Simulation summary

PBEsol ΔSCF on r2SCAN+rVV10 geometries run on clean Mo(110), surface Mo atom (bonded to H and 10 Mo, and to Si of the adsorbate; level with the adsorbate-free surface's top heavy atom; one of 2 alike) beside the adsorbed product of the step SiH2Cl2 → SiH2Cl* + Cl*, adsorbed at a surface density of 0.89 × 10¹⁴ per cm² (remark: its lab check passed, but had no case like this; the product may have lower forms) finished: Mo 3d5/2 XPS peak position on a Fermi-referenced binding-energy scale calibrated with one measured line = 227.67 eV, Mo 3d5/2 chemical shift referenced to the substrate's own Mo 3d5/2 line = -0.23 eV